[PBE] tetragonal intermetallic Sc2Rh in I4/mmm: atomic volume = 20.2 Å^3/atom
[r2SCAN] hexagonal intermetallic Zr2Al in P-62m: density ρ = 5.45 g/cm3, E_hull (compound itself excluded from the hull) = 81 meV per atom, cohesion energy = 5.31 eV atom⁻¹, electronic DOS g(E_F) = 0.89 per eV per atom; vs expt.: Zr2Al (phase not stated): density 5.654 g/cm³ (X-ray density)